First-principles data

hexagonal Ba-Cu-Bi compound BaCuBi [P-6m2, hexagonal] / r2SCAN+SOC / density of states within about 0.2 eV of the Fermi level: 0.256 states/eV per atom / mean Fermi velocity: 2.248 10⁵ m/s
orthorhombic yttrium palladium rhodium germanide Y2Pd3RhGe4 [C222, orthorhombic] / rev-vdW-DF2 / density of states within about 0.4 eV of the Fermi level: 0.502 states/eV per atom
orthorhombic Co-Pt-Ni compound Co2Pt6Ni [Fmmm, orthorhombic], neutral Co_Pt defect (next to 2 Co, 2 Ni and 8 Pt), relative to the pure elements, supercell of 27 atoms / PBEsol / defect formation energy: 0.17 eV
tetragonal lanthanum scandium phosphide LaScP [I4/mmm, tetragonal], (100) facet, film thickness 8.3 Å / TASK / density of states within about 0.2 eV of the Fermi level: 0.968 states/eV per atom
Co-Pt-Ni compound Co3PtNi2, (100)-cut slab, roughly 11 angstroms thick, using the ordered phase's crystallographic axes, outermost nickel atoms replaced by iron / HSE06 / work function: 3.84 eV
CaLaRh4In2 [P-6m2], neutral La-on-In antisite, 32-atom cell / HSE06 / density of states within about 0.4 eV of the Fermi level: 0.416 states/eV per atom
monoclinic Ba-Ga-Bi compound Ba5Ga2Bi5 [C2/m, monoclinic] / PBEsol / volume: 36.1 Å³/atom
orthorhombic gallium aluminum antimonide GaAlSb2 [Pca21, orthorhombic], (100) facet, film thickness 15.0 Å / HSEsol (remark: doubtful: it includes the strain energy of another functional's geometry) / surface energy: 0.48 J/m2
CrB [Cmcm], (100) surface, 8.7 Å film / LDA (remark: doubtful: it includes the strain energy of another functional's geometry) / surface energy: 4.93 J/m2
tetragonal Ba-Zn-Ga compound BaZn3Ga [I4mm, tetragonal], neutral V_Ba defect, relative to the pure elements, supercell of 25 atoms / LDA (remark: doubtful: it includes the strain energy of another functional's geometry) / defect formation energy: 4.01 eV
hexagonal CaAlAsO [P63mc, hexagonal] / PBEsol / energy of formation: -1.88 eV/atom
WAl4 [Cm], Sn substituting for Al (site 2 of 7), 1 in 24 / r2SCAN / density of states within about 0.4 eV of the Fermi level: 0.255 states/eV per atom